Calculated properties

YNi4Si [Cmmm] was studied in DFT (PBEsol), where its E_form equals -0.6 eV per atom. Within optB86b-vdW, K2AcScSe4 [P2/m] is found to have an E_form of -1.7 eV per atom. MgZnPtO4 [Imma] was studied in mBEEF, where its E_form equals -1.7 eV per atom. Within BEEF-vdW, LuScSi2O7 [C2] is found to have an E_form of -3.3 eV per atom. TaRh [Cmcm] was studied in DFT-LDA (remark: doubtful: it includes the strain energy of another functional's geometry), where its E_form equals -0.4 eV per atom. Within SevenNet-l3i5 (machine-learned potential), D022 VNi3 [I4/mmm] is found to have an E_form of -0.3 eV per atom. Within HSE06 hybrid DFT, Li2InAlSe4 [I-4] (remark: doubtful: it includes the strain energy of another functional's geometry) is found to have an E_form of -1.1 eV per atom. AuNO3 [R-3c] was studied in SevenNet-l3i5 (machine-learned potential), where its E_form equals 0.1 eV per atom.